First-principles data

r2SCAN meta-GGA predicts that trigonal YSc2S3 (yttrium scandium sulfide) (P-3m1) (uniaxial strain ε = -3% along [11-20]) has a mean atomic volume of 19 Å3/atom.
PET-OMAD-S (machine-learned potential) predicts that trigonal Ge3SeTe2 (P3m1) has a mean atomic volume of 25 Å3/atom.